Computed values

* CoCe2Si3(20-21) surface (P6/mmm, No. 191), top layer CoSi3, then 4 Ce: r²SCAN moment within spheres of topmost atoms (Co) 0.30 μB, moment within spheres of topmost atoms (Ce) 0.91 μB
* ZnSe2O5 (Pbcn), interstitial O: DD-RSH-CAM (remark: further charges may be stable) transition level above valence band (0/-2) 3.06 eV, transition level below conduction band (0/-2) 2.56 eV